DFT results

| Formula | Space group | Theory | Remark | Formation energy [eV/atom] | experiment |
|---|---|---|---|---|---|
| NbTiIr6 | P-6m2 | LAK | - | -0.71 | - |
| CuGeF6 | P3 | PBEsol | - | -2.01 | - |
| C3I3N3 | R-3c | LDA | doubtful: it includes the strain energy of another functional's geometry | 0.07 | CNI (R3m): formation enthalpy 39.71 kcal/mol (298 K) |
| Tl2CuNiCl6 | P-3m1 | PET-OMat-S (machine-learned potential) | - | -0.90 | - |
| Mg3ZnGe8O20 | Pm | MACE-MPA-0 (machine-learned potential) | - | -1.96 | - |
| Rb2CaSe2O8 | R-3m | SevenNet-l3i5 (machine-learned potential) | - | -1.50 | - |
| ordered Mg0.5Zn0.5S | P3m1 | HSE06 | - | -1.26 | - |
| Mg2Ir3Ga | R-3m | TPSS | doubtful: it includes the strain energy of another functional's geometry | -0.29 | - |